formula, system, functional, remark, segregation energy from the ninth to the third atomic layer (negative if favorable) [eV], seventh-layer segregation energy relative to the ninth atomic layer (negative if favorable) [eV]
H:GaP(001)-2×2, "neutral O atom on P's site, one H adsorbed on each dimer, 1.18 nm² slab cell", HSE06-D3(BJ)//r2SCAN+rVV10, r2SCAN+rVV10 missed its lab check; includes a rearrangement of the surface, -0.59, -0.03